DFT results

Crystal  Space group  Case  Method  Result
CuAlTe₂  R3m, rhombohedral  -  MACE-MPA-0 (machine-learned potential)  bulk modulus K 47 GPa
ordered Ta₀.₂Nb₀.₈  I4/mmm, tetragonal  lattice parameters set to TaMo₄ values  mBEEF  DOS within ~0.2 eV of EF 1.274 states/eV per atom
TaGeSi  Fdd2, orthorhombic  lattice parameters set to MoGeSi values  r2SCAN+rVV10  DOS within ~0.2 eV of EF 0.310 states/eV per atom
La2SeO5  Aem2  -  TPSSh  calculated energy gap 4.55 eV